{"compound": "Sc6YBiO12", "space_group": "R-3", "method": "LMBJ", "remark": "doubtful", "conduction-band effective mass [m₀]": 4.76}
{"compound": "Mg4NbBiN6", "space_group": "#8", "method": "TASK", "conduction-band effective mass [m₀]": 0.71}
{"compound": "LuAlBr2Cl4", "space_group": "#1", "method": "r²SCAN+D3(BJ)", "remark": "doubtful", "conduction-band effective mass [m₀]": 1.18}
{"compound": "Nb3VFe4Sb4", "space_group": "#215", "method": "r²SCAN", "conduction-band effective mass [m₀]": 0.43}
{"compound": "Li4Ta3NbO12", "space_group": "Im-3m", "method": "vdW-DF2", "remark": "doubtful", "conduction-band effective mass [m₀]": 0.45}
{"compound": "MgGaPO", "space_group": "Pca21", "method": "LDA", "conduction-band effective mass [m₀]": 0.22}
{"compound": "CsLiTeCl6", "space_group": "P312", "method": "LDA", "conduction-band effective mass [m₀]": 1.45}
{"compound": "ZrSe2Cl2", "space_group": "#12", "method": "vdW-DF3-opt1", "conduction-band effective mass [m₀]": 0.38}
{"compound": "Li6PO5I", "space_group": "#216", "method": "PBEsol", "conduction-band effective mass [m₀]": 0.51}
{"compound": "CdZn5SSe5", "space_group": "#8", "method": "r²SCAN", "conduction-band effective mass [m₀]": 0.13}
{"compound": "LiBa2AgP2", "space_group": "P-6m2", "method": "r²SCAN", "conduction-band effective mass [m₀]": 0.48}
{"compound": "In2Al2SbAs3", "space_group": "#115", "method": "PBEsol", "remark": "doubtful: the gap is so narrow that the bands may be inverted", "conduction-band effective mass [m₀]": 0.03}
{"compound": "Ba2PbSiSe6", "space_group": "C2", "method": "PBEsol", "remark": "doubtful: the gap is so narrow that the bands may be inverted", "conduction-band effective mass [m₀]": 0.18}
{"compound": "SnGe2STe2", "space_group": "#156", "method": "PBEsol", "conduction-band effective mass [m₀]": 0.17}
{"compound": "Li2MgTiSe4", "space_group": "#82", "method": "HLE17", "conduction-band effective mass [m₀]": 2.68}
{"compound": "Ca3Mg3N4", "space_group": "#5", "method": "r²SCAN+D4", "conduction-band effective mass [m₀]": 0.21}